DFT results

Formula & Space group & System & Method & Remark & Result & experiment \\
\hline
Ba3Si6N2O12 & P-3 & C atom occupying a N lattice site, 1/4 substitution & HSE06 hybrid DFT & - & calculated max. energy gap near E_F 3.014 eV; calculated E_LUMO − E_HOMO 2.824 eV; net spin magnetic moment per cell 1 μ_B; maximum atom-resolved spin moment 0.369 μ_B & undoped Ba3Si6N2O12 (P-3): optical gap = 5.25 eV (powder, Tauc plot with exponent 1/2, diffuse reflectance) \\
ordered In0.5Ga0.5P0.5As0.5 & P-4m2 & neutral As-on-P antisite (next to 4 Ga), 32-atom host supercell & DSH & - & calculated max. energy gap near E_F 1.333 eV; calculated E_LUMO − E_HOMO 1.333 eV & - \\
La4SnPbO10 & P2/m & - & DFT (PBEsol) & - & K_0 152 GPa & - \\
Ca8As5Se & I-4 & - & r2SCAN meta-GGA & - & density of states within about 0.4 eV of the Fermi energy 0.490 states/eV per atom & - \\
Sn3Ge5 & P-4m2 & neutral H interstitial, 32-atom cell, Sn-rich & DFT (PBEsol) & - & energy of formation 0.94 eV & - \\
Rb2AgCrCl6 & P1 & - & r2SCAN meta-GGA & doubtful & net spin magnetic moment per cell 9 μ_B & - \\
Zr2VMnGe2 & P-4m2 & (001)-oriented surface, 7.1 Å thick film & DFT (PBEsol) & - & mean distance to the closest neighbouring atom 2.576 angstrom; slab thickness between the outermost nuclei 4.619 angstrom; smallest interatomic separation 2.523 angstrom & - \\
Co3PdNi2 & P4/mmm & (110)-oriented surface, 3.5 Å thick film & HSE06 hybrid DFT & - & calculated bandgap 0.00 eV & - \\
tetragonal silver indium disulfide & - & - & HSE06 hybrid DFT & - & calculated max. energy gap near E_F 1.503 eV; calculated E_LUMO − E_HOMO 1.503 eV & band gap = 1.9 eV (chalcopyrite, 298 K, low-temperature form) \\
NpSbTe & P4/nmm & - & DFT (PBEsol) & - & lattice parameter along the a axis 4.250 angstrom; unit cell dimension c 8.797 angstrom & - \\
strontium digermanide & R-3m & (11-20)-oriented surface, 8.2 Å thick film & HSE06 hybrid DFT & - & valence band maximum below the vacuum level 3.25 eV & - \\
WC-type ZrSe & P-6m2 & (11-20)-oriented surface, 15.9 Å thick film & DFT (PBEsol) & - & surface energy per unit area 1.69 J/m2 & - \\
Ag3TaSSe3 & R3m & Pb atom occupying an Ag lattice site, 1/12 substitution & DD-RSH-CAM & - & calculated max. energy gap near E_F 1.636 eV; calculated E_LUMO − E_HOMO 1.451 eV; net spin magnetic moment per cell 1 μ_B; maximum atom-resolved spin moment 0.267 μ_B & - \\
ordered In0.25Ga0.75P0.875As0.125 & Cm & neutral P-on-Ga antisite (site 4 of 4), vs. pure elements, 32 atoms/cell & r2SCAN meta-GGA & doubtful: it includes the strain energy of another functional's geometry & energy of formation 2.89 eV & - \\
VCoGe & F-43m & - & DFT (PBEsol) & doubtful & static ε_r 43.4 & - \\
Pt2Al3 & P-3m1 & Nb atom occupying an Al lattice site (6-fold site), 1/18 substitution & MACE-MPA-0 (machine-learned potential) & - & ΔE_sub 2.26 eV & - \\